Formula & Space group & System & Method & Remark & Result \\
\hline
Y₃ZnGa₂(101̄0) surface & P3̄m1, #164 & 12.9 Å film & DFT-LDA & - & mean density of states in a window of roughly ±0.2 eV centred on E_F 0.751 states/eV per atom \\
MnCu2Ga & Fm-3m & (110) surface, 8.3 Å film & r2SCAN meta-GGA & - & mean density of states in a window of roughly ±0.2 eV centred on E_F 0.378 states/eV per atom; maximum atom-resolved spin moment 4.169 Bohr magnetons \\
Ca3ScAu4 & P4/mmm & Ag substituting for Au (14-fold site), 1 in 16 & HSE06 hybrid DFT & - & substitution energy E_sub 0.92 eV \\
Au₂SnBi & P6̄m2, #187 & - & PET-OMAD-S (machine-learned potential) & without LO-TO splitting & top zone-centre optical mode 153 cm^-1 \\